First-principles data

According to LAK, Ga2Al2ScN5 [I-4m2, No. 119] ((001) plane strained biaxially by +0.5%) has a calculated band-gap energy of 3.28 eV. According to MS2, Al2SSeTe [P1, No. 1] (P1-type order, 52% pairs of dissimilar atoms) (remark: doubtful: it includes the strain energy of another functional's geometry) has a total energy with respect to the Cm-ordered phase of -13.02 meV per atom. At the r²SCAN+D3(BJ) level, TiVPb2S8 [P-3m1] (on the lattice of TiVSn2S8) shows a mean distance to the closest neighbouring atom of 2.518 Å and a mean Pb-site bond distance (CN = 6) of 2.607 Å. At the r2SCAN meta-GGA level, Al2Fe6O [Fm-3m, No. 225] (remark: doubtful; without LO-TO splitting) shows an ω_max(Γ) of 436 cm⁻¹.